First-principles data

Task: estimate the TASK result for O_i near the m-HfO2(001)/a-SiO2 interface (2.1 Å into the monoclinic HfO2 from interface 1, bonded to 1 O at charge +2, bonded to 1 Hf + 2 Si at charge -2) (remark: one site in one model; shallow levels aren't counted; includes a wider rearrangement of the stack; the defect moves or rebonds away from this site; its depth differs with its charge).
Answer: stable charge with the Fermi level at the VBM of monoclinic HfO2 2 e and stable charge with the Fermi level at the CBM of monoclinic HfO2 -2 e